r2SCAN+rVV10 predicts that AcTeCl in P4/nmm, No. 129 has a nearest neighbours (Ac–Cl) of 3.11 Å and a nearest neighbours (Ac–Te) of 3.39 Å. r2SCAN+rVV10 gives CH$_3$O$_3$PSn in P2$_1$/c, No. 14 a nearest neighbours (H–C) of 1.09 Å, a nearest neighbours (P–O) of 1.53 Å and a nearest neighbours (Sn–O) of 2.09 Å. r²SCAN gives MnRh$_2$Pt in I$\bar{4}$m2, No. 119 a nearest neighbours (Mn–Rh) of 2.71 Å and a nearest neighbours (Rh–Pt) of 2.71 Å. r2SCAN+U+rVV10 gives NiCo5O12 in P-1 a nearest neighbours (Co–O) of 1.86 Å and a nearest neighbours (Ni–O) of 1.86 Å. r²SCAN gives CaAl$_4$O$_7$ in Pmn2$_1$, No. 31 a nearest neighbours (Al–O) of 1.72 Å and a nearest neighbours (Ca–O) of 2.21 Å. r²SCAN gives BiAl(PO₄)₂ in C2/m a nearest neighbours (P–O) of 1.50 Å, a nearest neighbours (Al–O) of 1.81 Å and a nearest neighbours (Bi–O) of 2.40 Å. r²SCAN gives La$_2$MnCu$_3$Ge$_4$ in P$\bar{4}$m2, No. 115 a nearest neighbours (Cu–Ge) of 2.45 Å, a nearest neighbours (Mn–Ge) of 2.54 Å and a nearest neighbours (La–Cu) of 3.26 Å. r²SCAN predicts that W$_2$CrB$_2$ in P4/mbm, No. 127 has a nearest neighbours (B–B) of 1.89 Å, a nearest neighbours (W–B) of 2.31 Å and a nearest neighbours (Cr–B) of 2.33 Å. r2SCAN+rVV10 predicts that Na3Sc2PuTe6 in C2/m has a nearest neighbours (Sc–Te) of 2.95 Å, a nearest neighbours (Na–Te) of 3.11 Å and a nearest neighbours (Pu–Te) of 3.11 Å. r²SCAN predicts that CrPd7Cu4 in C2/m has a nearest neighbours (Cu–Cu) of 2.51 Å, a nearest neighbours (Cr–Pd) of 2.53 Å and a nearest neighbours (Pd–Cu) of 2.53 Å. r2SCAN+rVV10 predicts that Na$_4$La$_3$BiS$_8$ in R$\bar{3}$m, No. 166 has a nearest neighbours (Bi–S) of 2.85 Å, a nearest neighbours (La–S) of 2.87 Å and a nearest neighbours (Na–S) of 2.94 Å. r²SCAN gives Sr$_3$Rh$_6$As$_5$ in Pmmn, No. 59 a nearest neighbours (Rh–As) of 2.39 Å and a nearest neighbours (Sr–As) of 3.04 Å.